1. diamond cubic Si in Fd-3m, Al on Si's site next to interstitial Cr, charge 0, spin 5/2, about C3v symmetry, nucleus: Si with 3 Si at 2.34 to 2.39 Å, 1 Al at 2.48 Å and 1 Cr at 2.73 Å, 2.73 Å from the atom with the most spin, mean of 3 alike: PBEsol on HSE06 geometries Voronoi spin population of the atom 0.078 electrons